DFT results

Y4LaAl5 [P4/mmm] by AM05 -> electronic DOS in a window of about ±0.2 eV centered on the Fermi energy 0.387 states/eV per atom
SrFeCoP2 [I-4m2, No. 119] by DFT (r2SCAN) -> minimum optical phonon frequency ω_min at the Γ point (imaginary modes negative) 117.6 1/cm
HfZrSnS6 [R3, No. 146] by r2SCAN+D3(BJ) (remark: without LO-TO splitting) -> ω_max(Γ) 332 1/cm
W2GaC [R3m, No. 160], (0001)-plane biaxial strain: +2.4% by rMS-RPBEl -> volume per atom 13.4 Å^3/atom
Bi2S2Te [C2/m, No. 12], uniaxial [100] strain of +1.5% by r2SCAN+D3(BJ) -> volume per atom 28.9 Å^3/atom
CsSrInI6 [P312, No. 149] by optB88-vdW (remark: doubtful: it relaxed to a cell whose proportions differ from the given one's by over 8%; without LO-TO splitting) -> ω_max(Γ) 142 1/cm
Sr2CrNbO6 [C2/m], +3% uniaxial strain along [010], other dimensions held by DFT-PBEsol (remark: not the ground state) -> maximum atom-resolved spin moment 2.362 μB, energy relative to the unstrained structure 9.898 meV atom⁻¹, axial stress under uniaxial loading (tensile positive) 8.572 GPa
HfNi4Au [F-43m, No. 216] by PET-OMat-S (machine-learned potential) -> heat of formation -0.45 eV/atom
CaHfSb2 [R3m, No. 160] by MACE-MPA-0 (machine-learned potential) -> minimum optical phonon frequency ω_min at the Γ point (imaginary modes negative) 98.04 1/cm
Nb2MoPt [Fm-3m, No. 225] by PET-OMAD-S (machine-learned potential) -> heat of formation -0.24 eV/atom
Hf2TiN2 [C2/m, No. 12] by r2SCAN+D3(BJ)-ATM -> volume per atom 12.9 Å^3/atom
CuBi3O6 [P2/m] by DFT-PBEsol (remark: doubtful: two programs disagree under PBEsol) -> me* 1.35 m0